Simulation summary

AuCNS [R3m] | DD-RSH-CAM | calculated E_g^dir: 3.245 eV
Rb2SiGeH6 [Pm] | hybrid DFT (HSE06) | average volume per atom: 19.2 Å^3/atom
W6Ge2P [P-62m] | DFT-PBEsol | density of states N(E) averaged over approximately E_F ± 0.2 eV: 0.792 states/eV per atom
InAl3Sb4 [I-42m], +2% biaxial strain in the (100) plane, other dimensions held | DFT (r2SCAN) | calculated E_g^dir: 1.131 eV
Sc2NiAs [Amm2] | DFT (r2SCAN) | ΔH_f: -1.02 eV atom⁻¹
ZrWSn2S8 [C2/m] | hybrid DFT (HSE06) | ΔH_f: -0.69 eV atom⁻¹
V2MoTe6 [C2/m], -1.5% uniaxial strain along [010] | rVV10 | strain energy: 1.840 meV per atom | uniaxial stress (+ tensile, − compressive): -1.421 GPa
Ag3CuIn2 [Pm] | r2SCAN+SOC | average volume per atom: 17.9 Å^3/atom
ZrPdGe [P63mc] | hybrid DFT (HSE06) | density of states N(E) averaged over approximately E_F ± 0.2 eV: 0.221 states/eV per atom
Li4CaBi2 [R-3m] | PET-OMat-S+D3(BJ) (machine-learned potential) | K_0: 30 GPa
NaAuS2 [P4/mbm] | DFT-PBEsol | electron effective mass: 0.63 m_0
Sn7C [Pm], +3.6% shear strain between [001] and [010] | DFT-PBEsol | density of states N(E) averaged over approximately E_F ± 0.2 eV: 0.233 states/eV per atom | strain energy: 2.576 meV per atom | τ_shear: 0.763 GPa